Compound; System; Method; Remark; Result
clean TiN(100); full inhibitor layer of tris(dimethylamino)(methyl)silane (bound by SiMe(NMe2)3 → SiC7H20N3* + ½ H2), inhibitor coverage 1.1 nm⁻² (molecules), 1.78 nm² cell; r2SCAN+rVV10; "its electronic state is in doubt; this layer may not form"; "mean C-Ti bond length to the surface 2.22 Å; mean N-Ti bond length to the surface 2.45 Å; Bader charge of the largest adsorbed moiety of a molecule, averaged over the molecules -0.63 e; dipole moment change per cell with respect to the uninhibited surface (positive end outward = positive) 0.59 e Å"
hydroxylated monoclinic HfO2(-111) slab with a terminal OH density of 2.3 nm⁻² and a bridging OH density of 2.3 nm⁻²; "reaction MoO2Cl2 → MoO2Cl* + Cl* at a full inhibitor layer of butanethiol (bound by BuSH + OH* → C4H9S* + H2O; 3.8 per nm²), less one molecule per cell,, A = 1.31 nm², P = 10 Pa"; transition-state theory on rev-vdW-DF2//r2SCAN+rVV10; "not checked against measurements; in the adsorbed product the ligand only bridges to the surface; the product can fall back, so it assumes a further step that takes 1 s; with estimated vibrations"; "log10 of net reaction events per site per second at 250 °C, disregarding competing reactions -1.1; log10 of net reaction events per site per second at 400 °C, disregarding competing reactions -2.6; log10 of net reaction events per site per second at 550 °C, disregarding competing reactions -4.5"
clean RuO2(110); "HfCl4 adsorbed on a full inhibitor layer of aniline (bound by aniline → C6H6N* + H*; 1.7 per nm²), lateral cell area: 1.18 nm²"; r2SCAN+rVV10; "not checked against measurements; r2SCAN+rVV10's magnetism here may be an artefact"; E_ads of the molecule (negative = bound) -3.04 eV
clean (111) surface of copper; "reaction Ta(NMe2)5 → Ta(NMe2)4* + NMe2* (Ta(NMe2)5 = pentakis(dimethylamido)tantalum) at a full inhibitor layer of aniline (bound by aniline → C6H6N* + ½ H2; 5.4 per nm²), lateral cell area: 1.48 nm²"; r2SCAN+rVV10; "not checked against measurements; a higher saddle may lie on the way; a surface atom is drawn up, over an unknown barrier; an unconfirmed saddle"; "transition-state energy relative to the separated reactants 2.41 eV; energy barrier with respect to the adsorbed state 3.04 eV; ETS(inhibited) − ETS(uninhibited), each at its best site 2.51 eV"
non-crystalline Al2O3 with an areal fluorine density of 7.2 atoms nm⁻²; reaction Mo(PhEt)2 → Mo(PhEt)* + PhEt (Mo(PhEt)2 = bis(ethylbenzene)molybdenum), A = 2.22 nm², P = 10 Pa; transition-state theory on r2SCAN+rVV10; "this method missed its lab check on sticking probabilities; a higher saddle may lie on the way; a lower path may exist; a structure isn't fully relaxed; one patch of a glass that a learned potential made; the saddle covers only part of the step; the slab has a lower form"; "log10 of net reaction events per site per second at 150 °C, disregarding competing reactions -15.8; log10 of net reaction events per site per second at 250 °C, disregarding competing reactions -12.0; log10 of net reaction events per site per second at 350 °C, disregarding competing reactions -10.0; log10 of net reaction events per site per second at 450 °C, disregarding competing reactions -8.6"
SiOCH model surface of methylated a-SiO2 (2.8 Si-CH3/nm², 1.4 OH/nm²); "reaction O-H* + Ru(acac)3 → O-Ru(acac)2* + Hacac (Ru(acac)3 = tris(acetylacetonato)ruthenium) at a full inhibitor layer of acetic acid (bound by AcOH + OH* → C2H3O2* + H2O; 0.7 per nm²), A = 1.45 nm², P = 10 Pa"; transition-state theory on optB88-vdW//r2SCAN+rVV10; "not checked against measurements; one patch of a glass that a learned potential made; the slab may have a lower form; with estimated vibrations"; decadic logarithm of the rate constant for release of the gaseous product from the surface in s⁻¹ at 250 °C 6.1
dimerized Si(100)-(2×1) slab bearing one NH2 per dimer along one side of the row and one H per dimer along the other; "reaction Si-H* + Ru(EtCp)2 → Si-Ru(EtCp)* + EtCpH (Ru(EtCp)2 = bis(ethylcyclopentadienyl)ruthenium) at a full inhibitor layer of butanethiol (bound by BuSH + NH2* → C4H9S* + NH3; 3.4 per nm²), less one molecule per cell,, A = 1.18 nm², P = 10 Pa"; transition-state theory on rev-vdW-DF2//r2SCAN+rVV10; "not checked against measurements; a spectator ligand has slipped on or left its metal; an unconfirmed saddle; crowded by its periodic images; its electronic state is in doubt; the separated products may be too high; with estimated vibrations"; "log10 of net reaction events per site per second at 150 °C, disregarding competing reactions -19.9; log10 of net reaction events per site per second at 250 °C, disregarding competing reactions -16.7; log10 of net reaction events per site per second at 350 °C, disregarding competing reactions -14.6"
amorphous MoO3 with 4.1 × 10¹⁴ OH/cm² (model of Mo native oxide); "reaction O-H* + Hf(NMe2)4 → O-Hf(NMe2)3* + HNMe2 (Hf(NMe2)4 = tetrakis(dimethylamido)hafnium) at a full inhibitor layer of bis(dimethylamino)dimethylsilane (bound by SiMe2(NMe2)2 + H* → SiC4H12N* + C2H7N; 2.0 per nm²), A = 1.46 nm², P = 10 Pa"; transition-state theory on optB88-vdW//r2SCAN+rVV10; "not checked against measurements; from a constrained structure, not a true saddle; one patch of a glass that a learned potential made; the true top may be higher; with estimated vibrations"; log10 of the reaction probability per impingement at T = 250 °C 0.0
bare W(110); "bis(ethylbenzene)molybdenum adsorbed on a full inhibitor layer of aniline (bound by aniline → C6H6N* + ½ H2; 2.7 per nm²), 1.48 nm² cell"; transition-state theory on optB88-vdW//r2SCAN+rVV10; "not checked against measurements; a structure isn't fully relaxed; with estimated vibrations"; "activation energy of non-dissociative desorption at 250 °C (Arrhenius) 1.06 eV; log10 k_des (k_des in s⁻¹) for desorption of the intact molecule at 150 °C 5.8; log10 k_des (k_des in s⁻¹) for desorption of the intact molecule at 250 °C 8.3; log10 k_des (k_des in s⁻¹) for desorption of the intact molecule at 350 °C 9.9"
AlN(0001), with NH2 on three in four of the top Al atoms and NH3 on the rest, carrying the product of N-H* + Ru(dmpd)2 → N-Ru(dmpd)* + Hdmpd; reaction Ru(dmpd)* + H2 → RuH* + Hdmpd, lateral cell area: 1.00 nm²; rev-vdW-DF2//r2SCAN+rVV10; "not checked against measurements; a structure isn't fully relaxed; the polar slab has an unscreened field; the precursor's own reaction is doubtful; the reference surface relaxed to a lower form"; "ΔE_rxn (separated reactants → separated products) 3.11 eV; E_des of the gaseous product 2.61 eV"
clean (0001) surface of ruthenium; "reaction Ru(tmm)(CO)3 → Ru(tmm)(CO)3* (between the inhibitors; Ru(tmm)(CO)3 = tricarbonyl(trimethylenemethane)ruthenium) at a full inhibitor layer of (tert-butyl)(dimethylamino)dimethylsilane (bound by SiMe2(tBu)(NMe2) → SiC8H20N* + ½ H2; 1.9 per nm²), lateral cell area: 1.57 nm²"; r2SCAN+rVV10; "not checked against measurements; the inhibitors move aside, over an unknown barrier"; reaction energy with the products still adsorbed, referenced to the separated reactants -1.87 eV
OH-covered wurtzite CoO(0001) (5.7 bridging OH/nm²) as a model for the native oxide on Co; "reaction O-H* + Ru(tmm)(CO)3 → O-Ru(CO)3(tmm·H)* (Ru(tmm)(CO)3 = tricarbonyl(trimethylenemethane)ruthenium) at a full inhibitor layer of (dimethylamino)trimethylsilane (bound by SiMe3(NMe2) + H* → SiC3H9* + C2H7N; 2.8 per nm²), less one molecule per cell,, A = 1.40 nm², P = 10 Pa"; transition-state theory on HSE06-D3(BJ)//r2SCAN+rVV10; "not checked against measurements; the product can fall back, so it assumes a further step that takes 1 s; with estimated vibrations"; "log10 of net reaction events per site per second at 150 °C, disregarding competing reactions -24.6; log10 of net reaction events per site per second at 250 °C, disregarding competing reactions -22.5; log10 of net reaction events per site per second at 350 °C, disregarding competing reactions -21.1"
clean (110) surface of molybdenum; "reaction Mo(CO)6 → Mo(CO)5* + CO* at a full inhibitor layer of (dimethylamino)trimethylsilane (bound by SiMe3(NMe2) → SiC5H14N* + ½ H2; 2.0 per nm²), A = 1.54 nm², P = 10 Pa"; transition-state theory on rev-vdW-DF2//r2SCAN+rVV10; "not checked against measurements; from a constrained structure, not a true saddle; its electronic state is in doubt; the inhibitors move aside, over an unknown barrier; the rate leaves out the wait in a deeper state, so may be far too fast; the top may be a constrained point on the way into the layer; with estimated vibrations"; "Arrhenius parameter Ea for the rate constant from the adsorbed state at 250 °C 0.67 eV; log10 of the first-order rate constant for reaction of the adsorbed species, in s⁻¹, at 250 °C 2.9"
a-InGaZnO4 with a surface OH coverage of 6.9 per nm²; reaction O-H* + Hf(MeCp)2Me(OMe) → O-Hf(MeCp)2Me* + MeOH (Hf(MeCp)2Me(OMe) = methoxo(methyl)bis(methylcyclopentadienyl)hafnium), A = 1.16 nm², P = 10 Pa; transition-state theory on r2SCAN+rVV10; "not checked against measurements; one patch of a glass that a learned potential made; the slab has a lower form; with estimated vibrations"; "Arrhenius desorption energy E_des of the gaseous product, T = 250 °C 1.14 eV; log10(ν_des / s⁻¹) of the gaseous product at 250 °C 17.1; decadic logarithm of the rate constant for release of the gaseous product from the surface in s⁻¹ at 250 °C 6.1"
clean (111) surface of rhodium; "reaction Ru(EtCp)2 → C14H17Ru* + H* (by C-H scission; Ru(EtCp)2 = bis(ethylcyclopentadienyl)ruthenium) at a full inhibitor layer of butanethiol (bound by BuSH → C4H9S* + ½ H2; 7.0 per nm²), A = 0.99 nm², P = 10 Pa"; transition-state theory on r2SCAN+rVV10; "not checked against measurements; a surface atom is drawn up, over an unknown barrier; from a constrained structure, not a true saddle; r2SCAN+rVV10's magnetism here may be an artefact; the final products' energy is unknown; with estimated vibrations"; "log10 of net reaction events per site per second at 150 °C, disregarding competing reactions -57.7; log10 of net reaction events per site per second at 250 °C, disregarding competing reactions -46.9; log10 of net reaction events per site per second at 350 °C, disregarding competing reactions -39.6"
bare Pt(111); "MoCl5 adsorbed on a full inhibitor layer of butanethiol (bound by BuSH → C4H9S* + ½ H2; 5.4 per nm²), 1.67 nm² cell"; r2SCAN+rVV10; "not checked against measurements; the adsorbed precursor is ionized, so this holds only at about one per cell"; E_ads of the molecule (negative = bound) -1.43 eV
clean (0001) surface of cobalt; "reaction Ru(acac)2(CO)2 → C12H13O6Ru* + H* (by C-H scission; Ru(acac)2(CO)2 = bis(acetylacetonato)dicarbonylruthenium), lateral cell area: 1.47 nm²"; RPBE//r2SCAN+rVV10; "r2SCAN+rVV10 missed its lab check on barriers; a higher saddle may lie on the way; an unconfirmed saddle"; transition-state energy relative to the separated reactants 2.78 eV
clean Rh(111) compared with amorphous HfO2 with an OH density of 6.7 nm⁻²; initial uptake of MoO2Cl2 with no inhibitor, precursor partial pressure 10 Pa; transition-state theory on rev-vdW-DF2//r2SCAN+rVV10 (no better than guessing on published processes); "this method missed its lab check on sticking probabilities; first steps on ideal surfaces, not a film's selectivity; one patch of a glass that a learned potential made; the limits are for a further step that takes 1 s or no time; this approach missed its lab check on selectivity; uptake on Rh(111) may be too high"; "minimum log10 ratio of the uptake rate on Rh(111) to that on HfO2 at 550 °C -1.5; upper bound on log10 of the uptake-rate ratio, Rh(111) to HfO2, at 550 °C 0.4"
Ge(100)-(2×1), with one H on each dimer atom; B2H6 adsorbed, 1.28 nm² cell; ωB97M-V//r2SCAN+rVV10; not checked against measurements; E_ads of the molecule (negative = bound) -0.27 eV
m-ZrO2(-111), hydroxylated with 4.5 μ2-OH per nm², bearing the product of O-H* + MoO2Br2 → O-MoO2Br* + HBr; reaction MoO2Br* + H2 → (MoO2Br·H2)* (with its H-H bond parted), lateral cell area: 1.33 nm²; r2SCAN+rVV10; a structure isn't fully relaxed; "length of the new H-O bond in the product (shorter of two) 0.96 Å; length of the new H-O bond in the product (longer of two) 0.97 Å"